* CH2CC(a) → CH2C(a) + C(a) on the ruthenium (0001) surface: harmonic transition-state theory on r2SCAN+rVV10//rev-vdW-DF2 (remark: the same calculation in rev-vdW-DF2 missed its lab check on barriers) log10 of the rate constant of the forward reaction in s⁻¹ at 200 °C 2.3, log10 of the rate constant of the forward reaction in s⁻¹ at 300 °C 4.1, log10 of the rate constant of the forward reaction in s⁻¹ at 400 °C 5.4, log10(k_rev/s⁻¹) at 300 °C, per site at unit coverages -1.6
* the reaction Al(CH3)2F* → Al(CH3)2* + F* on Mo(321): harmonic transition-state theory on optB88-vdW//rev-vdW-DF2 (remark: the same calculation in rev-vdW-DF2 missed its lab check on barriers) log10 of the rate constant of the forward reaction in s⁻¹ at 200 °C 11.4, log10 of the rate constant of the forward reaction in s⁻¹ at 300 °C 11.8, log10 of the rate constant of the forward reaction in s⁻¹ at 400 °C 12.0, log10(k_rev/s⁻¹) at 300 °C, per site at unit coverages 8.2, base-10 logarithm of the reactive sticking coefficient at 300 °C 0.0